Calculated properties

compound & space group & case & theory & result \\
\hline
Ir2MnSn & Fm-3m & constrained to the MnIr2Ga lattice & WC & density of states within about 0.2 eV of the Fermi level 0.706 states/eV per atom; mean Fermi velocity 2.862 10⁵ m/s; spin polarisation near the Fermi level -27.08 %; largest spin moment on one atom 3.549 μB \\
FeNiTe & P-3m1 & - & r2SCAN+rVV10 & density of states within about 0.2 eV of the Fermi level 0.576 states/eV per atom; spin polarisation near the Fermi level -6.34 %; largest spin moment on one atom 2.906 μB \\
LiO3 & Imm2 & under +1.2% shear between [010] and [100] & MS2 & density of states within about 0.2 eV of the Fermi level 0.191 states/eV per atom; mean Fermi velocity 3.488 10⁵ m/s \\
NbRu4Al & F-43m & - & HSE06 hybrid DFT & density of states within about 0.2 eV of the Fermi level 0.832 states/eV per atom \\
AlGaInSb3 & I4mm & - & vdW-DF-cx & density of states within about 0.2 eV of the Fermi level 0.477 states/eV per atom \\
Al4Cu3Ru & P4/mmm & - & r2SCAN meta-GGA & density of states within about 0.2 eV of the Fermi level 0.250 states/eV per atom \\
CoGeNi3Si3 & R3 & +3% equibiaxial strain in (0001) & HSE06 hybrid DFT & density of states within about 0.2 eV of the Fermi level 0.192 states/eV per atom; energy relative to the unstrained cell 18.70 meV/atom; mean in-plane stress, positive in tension 8.449 GPa \\
Mo3Si2V3 & R32 & under +5.4% shear between [1-100] and [0001] & vdW-DF3-opt1 & density of states within about 0.2 eV of the Fermi level 0.411 states/eV per atom \\